| Compound | Symmetry | Functional | E<sub>f</sub> [eV/atom] |
|---|---|---|---|
| magnesium metastannate (MgSnO<sub>3</sub>) | #12 | GGA-PBEsol | -2.1 |
| Li<sub>2</sub>PtGa | #216 | SevenNet-0 (machine-learned potential) | -0.7 |
| ZrHg<sub>3</sub> | #221 | GGA-PBE | -0.1 |
| Au7GeSi | P3m1 | PET-OMat-S (machine-learned potential) | 0.1 |